B2 iron monoaluminide (-2% [110] uniaxial strain) was studied in MEAM (force field), where its E_strain equals 1.818 meV per atom and its uniaxial stress σ (positive in tension) equals -2.208 GPa.
Within PET-MAD-S 1.6 (machine-learned potential), PbSnO3 (lead metastannate) (I4/mcm, No. 140) (+1.5% (001) biaxial strain, out-of-plane dimension fixed) is found to have an E_strain of 6.419 meV per atom and a mean in-plane stress (negative in compression) of 4.890 GPa.
Within DFT (LDA), GeRh2SiSr2 (P4mm, No. 99) (-3% (001) biaxial strain, out-of-plane dimension fixed) (remark: doubtful: it relaxed to a cell whose proportions differ from the given one's by over 8%) is found to have an E_strain of 25.24 meV per atom and a mean in-plane stress (negative in compression) of -6.476 GPa.
Cd4Hg2SeSTe4 (C222) (+1% biaxial strain in the (001) plane) was studied in PET-OMat-S+D3(BJ) (machine-learned potential), where its E_strain equals 0.712 meV per atom and its mean in-plane stress (negative in compression) equals 0.350 GPa.
Within PET-OMat-S (machine-learned potential), Cs3SO4H (P-43m) (-1% uniaxial strain along [111]) is found to have an E_strain of 0.208 meV per atom and a uniaxial stress σ (positive in tension) of -0.285 GPa.
Within LAK, InN4Sc3 (Pm-3m, No. 221) ((001) in-plane biaxial strain of -1%) is found to have an E_strain of 3.238 meV per atom and a mean in-plane stress (negative in compression) of -4.309 GPa.
CuGaTi2O6 (R3) (-3.6% biaxial strain in the (10-10) plane, other dimensions held) was studied in MACE-MPA-0 (machine-learned potential), where its E_strain equals 35.62 meV per atom and its mean in-plane stress (negative in compression) equals -16.28 GPa.
Within DFT-r2SCAN, Cd2Hg4S3Se3 (Cm, No. 8) ((100) in-plane biaxial strain of -1.6%) is found to have an E_strain of 1.917 meV per atom and a mean in-plane stress (negative in compression) of -0.666 GPa.